Relaxed structures from a DFT study of Si vacancy in MoSi2 (I4/mmm)

They can include metastable forms and reference structures, such as a clean host or a free molecule. Learned potentials proposed many of the starting structures, and made any amorphous part.

A periodic cell (Mo100Si199), relaxed in r2SCAN:
299
Lattice="0 0 15.6363 0 -16.0089 0 16.0089 0 0" pbc="T T T"
Mo 3.199 -16.006 0
Mo 12.81 -16.006 0
Mo 6.406 -12.807 -0.001
Mo 9.603 -12.807 -0.001
Mo 3.199 -9.608 0
Mo 6.404 -9.606 -0.001
Mo 9.605 -9.606 -0.001
Mo 12.81 -9.608 0
Mo 0 -6.401 -0.001
Mo 3.201 -6.403 -0.001
Mo 6.403 -6.404 0
Mo 9.606 -6.404 0
Mo 12.808 -6.403 -0.001
Mo 0 -3.204 -0.001
Mo 3.201 -3.201 -0.001
Mo 6.403 -3.201 0
Mo 9.606 -3.201 0
Mo 12.808 -3.202 -0.001
Mo 6.404 0.001 -0.001
Mo 9.605 0.001 -0.001
Si 4.781 -14.397 1.295
Si 8.004 -14.405 1.291
Si 11.228 -14.397 1.295
Si 1.49 -14.297 1.337
Si 14.519 -14.297 1.337
Si 1.49 -11.317 1.337
Si 14.518 -11.316 1.337
Si 4.781 -11.217 1.295
Si 8.004 -11.209 1.291
Si 11.228 -11.217 1.295
Si 1.59 -8.026 1.295
Si 4.797 -8.01 1.291
Si 8.004 -8.008 1.29
Si 11.212 -8.01 1.291
Si 14.419 -8.026 1.295
Si 1.598 -4.802 1.291
Si 4.798 -4.802 1.29
Si 8.004 -4.802 1.29
Si 11.21 -4.802 1.29
Si 14.411 -4.802 1.291
Si 1.59 -1.579 1.295
Si 4.797 -1.595 1.291
Si 8.004 -1.597 1.29
Si 11.212 -1.595 1.291
Si 14.419 -1.579 1.295
Si 3.189 -15.996 2.611
Si 6.397 -16.002 2.618
Si 9.612 -16.002 2.618
Si 12.82 -15.996 2.611
Si 0 -15.945 2.629
Si 3.138 -12.807 2.628
Si 6.395 -12.807 2.618
Si 9.614 -12.807 2.618
Si 12.871 -12.807 2.628
Si 0 -9.669 2.628
Si 3.189 -9.618 2.611
Si 6.397 -9.612 2.618
Si 9.612 -9.612 2.618
Si 12.82 -9.618 2.611
Si 0 -6.412 2.618
Si 3.195 -6.41 2.618
Si 6.4 -6.406 2.619
Si 9.608 -6.407 2.619
Si 12.814 -6.41 2.618
Si 0 -3.193 2.618
Si 3.195 -3.195 2.618
Si 6.4 -3.198 2.619
Si 9.608 -3.198 2.619
Si 12.814 -3.195 2.618
Mo 1.643 -14.45 3.945
Mo 14.366 -14.45 3.945
Mo 4.812 -14.405 3.908
Mo 8.004 -14.408 3.909
Mo 11.196 -14.404 3.909
Mo 1.643 -11.164 3.945
Mo 4.812 -11.209 3.908
Mo 8.004 -11.206 3.909
Mo 11.197 -11.209 3.908
Mo 14.366 -11.164 3.945
Mo 1.598 -7.994 3.908
Mo 4.803 -8.004 3.908
Mo 8.004 -8.005 3.908
Mo 11.206 -8.004 3.908
Mo 14.411 -7.994 3.908
Mo 1.601 -4.802 3.909
Mo 4.802 -4.802 3.908
Mo 8.004 -4.802 3.908
Mo 11.207 -4.802 3.909
Mo 14.408 -4.802 3.909
Mo 1.598 -1.61 3.908
Mo 4.803 -1.601 3.908
Mo 8.004 -1.6 3.909
Mo 11.206 -1.601 3.908
Mo 14.411 -1.61 3.908
Si 0 -12.807 5.062
Si 0 -15.995 5.198
Si 3.183 -15.99 5.194
Si 6.398 -16.005 5.196
Si 9.61 -16.005 5.196
Si 12.825 -15.99 5.194
Si 3.189 -12.807 5.198
Si 6.399 -12.807 5.197
Si 9.609 -12.807 5.197
Si 12.82 -12.807 5.198
Si 0 -9.618 5.198
Si 3.183 -9.623 5.194
Si 6.399 -9.609 5.196
Si 9.61 -9.609 5.196
Si 12.826 -9.623 5.194
Si 0 -6.407 5.197
Si 3.198 -6.408 5.196
Si 6.402 -6.405 5.197
Si 9.607 -6.405 5.197
Si 12.811 -6.408 5.196
Si 0 -3.197 5.197
Si 3.198 -3.196 5.196
Si 6.402 -3.2 5.197
Si 9.607 -3.2 5.197
Si 12.811 -3.196 5.196
Si 1.587 -14.394 6.517
Si 4.797 -14.406 6.526
Si 8.004 -14.407 6.526
Si 11.211 -14.406 6.526
Si 14.421 -14.394 6.517
Si 1.587 -11.22 6.517
Si 4.797 -11.207 6.526
Si 8.004 -11.207 6.526
Si 11.211 -11.207 6.526
Si 14.422 -11.22 6.517
Si 1.599 -8.009 6.526
Si 4.798 -8.008 6.525
Si 8.004 -8.007 6.526
Si 11.21 -8.008 6.525
Si 14.409 -8.009 6.526
Si 1.6 -4.802 6.526
Si 4.8 -4.802 6.526
Si 8.004 -4.802 6.527
Si 11.209 -4.802 6.526
Si 14.409 -4.802 6.526
Si 1.599 -1.595 6.526
Si 4.798 -1.596 6.525
Si 8.004 -1.598 6.526
Si 11.21 -1.596 6.525
Si 14.409 -1.595 6.526
Mo 0 -12.807 7.808
Mo 3.208 -12.807 7.827
Mo 6.405 -12.807 7.819
Mo 9.603 -12.807 7.819
Mo 12.801 -12.807 7.827
Mo 0 -9.599 7.827
Mo 3.207 -9.6 7.821
Mo 6.405 -9.604 7.818
Mo 9.604 -9.604 7.818
Mo 12.802 -9.6 7.821
Mo 0 -6.401 7.819
Mo 3.203 -6.402 7.818
Mo 6.404 -6.403 7.818
Mo 9.605 -6.403 7.818
Mo 12.806 -6.402 7.818
Mo 0 -3.203 7.819
Mo 3.203 -3.203 7.818
Mo 6.404 -3.202 7.818
Mo 9.605 -3.202 7.818
Mo 12.806 -3.203 7.818
Mo 0 -0.005 7.827
Mo 3.207 -0.004 7.821
Mo 6.405 -0.001 7.818
Mo 9.604 -0.001 7.818
Mo 12.802 -0.004 7.821
Si 1.601 -14.408 9.101
Si 4.8 -14.407 9.107
Si 8.004 -14.407 9.107
Si 11.209 -14.407 9.107
Si 14.408 -14.408 9.101
Si 1.601 -11.206 9.101
Si 4.8 -11.207 9.107
Si 8.004 -11.206 9.107
Si 11.209 -11.207 9.107
Si 14.408 -11.206 9.101
Si 1.6 -8.007 9.107
Si 4.801 -8.006 9.107
Si 8.004 -8.005 9.107
Si 11.208 -8.006 9.107
Si 14.409 -8.007 9.107
Si 1.601 -4.802 9.107
Si 4.802 -4.802 9.107
Si 8.004 -4.802 9.107
Si 11.207 -4.802 9.107
Si 14.408 -4.802 9.107
Si 1.6 -1.598 9.107
Si 4.801 -1.599 9.107
Si 8.004 -1.6 9.107
Si 11.208 -1.599 9.107
Si 14.409 -1.598 9.107
Si 0 -12.807 10.432
Si 3.201 -12.807 10.436
Si 6.403 -12.807 10.438
Si 9.606 -12.807 10.438
Si 12.808 -12.807 10.436
Si 0 -9.606 10.436
Si 3.201 -9.606 10.436
Si 6.403 -9.606 10.438
Si 9.606 -9.606 10.438
Si 12.808 -9.606 10.436
Si 0 -6.404 10.438
Si 3.201 -6.404 10.438
Si 6.403 -6.404 10.438
Si 9.606 -6.404 10.438
Si 12.808 -6.404 10.438
Si 0 -3.2 10.438
Si 3.201 -3.201 10.438
Si 6.403 -3.201 10.438
Si 9.606 -3.201 10.438
Si 12.808 -3.201 10.438
Si 0 0.001 10.436
Si 3.201 0.001 10.436
Si 6.403 0.001 10.438
Si 9.606 0.001 10.438
Si 12.808 0.001 10.436
Mo 1.604 -14.411 11.718
Mo 4.805 -14.409 11.726
Mo 8.004 -14.408 11.727
Mo 11.203 -14.409 11.726
Mo 14.405 -14.411 11.718
Mo 1.604 -11.203 11.718
Mo 4.805 -11.205 11.726
Mo 8.004 -11.205 11.727
Mo 11.203 -11.205 11.726
Mo 14.405 -11.203 11.718
Mo 1.602 -8.001 11.726
Mo 4.804 -8.003 11.727
Mo 8.004 -8.004 11.728
Mo 11.205 -8.003 11.727
Mo 14.407 -8.001 11.726
Mo 1.601 -4.802 11.727
Mo 4.803 -4.802 11.728
Mo 8.004 -4.802 11.729
Mo 11.206 -4.802 11.728
Mo 14.407 -4.802 11.727
Mo 1.602 -1.603 11.726
Mo 4.803 -1.601 11.727
Mo 8.004 -1.601 11.728
Mo 11.205 -1.601 11.727
Mo 14.407 -1.603 11.726
Si 0 -16.002 13.017
Si 3.198 -16.005 13.018
Si 6.402 -16.007 13.019
Si 9.607 -16.007 13.019
Si 12.81 -16.005 13.018
Si 0 -12.807 13.01
Si 3.196 -12.807 13.017
Si 6.401 -12.807 13.019
Si 9.608 -12.807 13.019
Si 12.813 -12.807 13.017
Si 0 -9.611 13.017
Si 3.198 -9.608 13.018
Si 6.402 -9.607 13.019
Si 9.607 -9.607 13.019
Si 12.81 -9.608 13.018
Si 0 -6.406 13.019
Si 3.2 -6.405 13.019
Si 6.401 -6.405 13.019
Si 9.607 -6.405 13.019
Si 12.809 -6.405 13.019
Si 0 -3.199 13.019
Si 3.2 -3.199 13.019
Si 6.401 -3.199 13.019
Si 9.607 -3.199 13.019
Si 12.809 -3.2 13.019
Si 8.004 -14.405 14.348
Si 8.004 -11.208 14.348
Si 8.004 -8.008 14.349
Si 1.599 -4.802 14.348
Si 4.799 -4.802 14.349
Si 8.004 -4.802 14.348
Si 11.21 -4.802 14.349
Si 14.41 -4.802 14.348
Si 8.004 -1.597 14.349
Si 1.604 -14.411 14.351
Si 4.796 -14.404 14.35
Si 11.212 -14.404 14.35
Si 14.405 -14.411 14.351
Si 1.604 -11.203 14.351
Si 4.796 -11.209 14.35
Si 11.212 -11.209 14.35
Si 14.405 -11.203 14.351
Si 1.597 -8.01 14.35
Si 4.793 -8.014 14.352
Si 11.216 -8.014 14.351
Si 14.411 -8.01 14.35
Si 1.597 -1.594 14.35
Si 4.793 -1.591 14.352
Si 11.216 -1.591 14.351
Si 14.411 -1.594 14.35
Mo 0 -12.807 15.544
Mo 3.21 -12.807 15.627
Mo 12.799 -12.807 15.627
Mo 0 -9.597 15.627
Mo 0 -0.008 15.627
